DFT results

Formula; Symmetry; Functional; Fermi velocity [10⁵ m/s]
D88 Ti5Si3; -; DFT-r2SCAN; 2.88
hexagonal Rh3Zr7; P6_3mc, hexagonal; DFT-r2SCAN; 1.56
Y3Ru4Zn7; Immm; DFT-r2SCAN; 3.60
hexagonal Tl3Sc5; P6_3/mcm, hexagonal; DFT-r2SCAN; 1.43
tetragonal InCo2Sc2; P4/mbm, tetragonal; DFT-r2SCAN; 2.72
hexagonal GaOs3U2; P6_3/mmc, hexagonal; DFT-r2SCAN; 2.15
C15 Laves phase Rh2Ba; -; DFT-r2SCAN; 3.99
LuScIr; Pnma; DFT-r2SCAN; 2.10
rhombohedral Au2Sr3Te2; R-3m, rhombohedral; DFT-r2SCAN; 6.63
orthorhombic IrNbSi; Pnma, orthorhombic; DFT-r2SCAN; 3.22
tetragonal Cd5RuSc4; P4/m, tetragonal; DFT-r2SCAN; 4.26
orthorhombic SnCoY; Pnma, orthorhombic; DFT-r2SCAN; 1.92
A15 IrTi3; -; DFT-r2SCAN; 2.59
Heusler AlTiCo2; -; DFT-r2SCAN; 5.48
monoclinic PtRuLa6; P2_1/m, monoclinic; DFT-r2SCAN; 2.03
hexagonal Re2C; P6_3/mmc, hexagonal; DFT-r2SCAN; 8.62
hexagonal SnCoHf; P-62m, hexagonal; DFT-r2SCAN; 3.58
tetragonal Nb5Sb4; I4/m, tetragonal; DFT-r2SCAN; 3.49
Ta6NbAl; Pmn21; DFT-r2SCAN; 2.18
tetragonal Pt4Re; I4/m, tetragonal; DFT-r2SCAN; 3.90
trigonal Y4CaGe3; P-31m, trigonal; DFT-r2SCAN; 1.53
orthorhombic IrTiSi; Pnma, orthorhombic; DFT-r2SCAN; 2.07
Pa3Ru3Ga8; Immm; DFT-r2SCAN; 2.71
tetragonal Pb2RuLa4; I-42d, tetragonal; DFT-r2SCAN; 1.72